First-principles data

r²SCAN+rVV10 run on hexagonal YCu5(10-10) on a cubic Ge(100) substrate finished: d_min (film–substrate) = 2.41 Å, interface dipole = -1.21 eV
r²SCAN+rVV10 run on hexagonal Ti5Si3(10-10) on an orthorhombic Ca2Si(011) substrate finished: d_min (film–substrate) = 2.68 Å, interface dipole = 1.68 eV